Crystal	System	Functional	Remark	Activation energy of the reaction from the adsorbed state, from the local Arrhenius slope at 250 °C [eV]	log10 of the first-order rate constant for reaction of the adsorbed species, in s⁻¹, at 250 °C	log10 of the backward rate constant (s⁻¹) at 250 °C
methylated amorphous SiO2 (a model of SiOCH), with 2.8 Si-CH3 and 1.4 OH per nm²	reaction O-H* + Mo(C6H6)2 → O-Mo(C6H6)(C6H6·H)*, 1.45 nm² cell, gas at 10 Pa	transition-state theory on optB88-vdW//r2SCAN+rVV10	r2SCAN+rVV10 missed its lab check on sticking probabilities; a lower path may exist; one patch of a glass that a learned potential made; the slab may have a lower form	1.23	0.3	2.8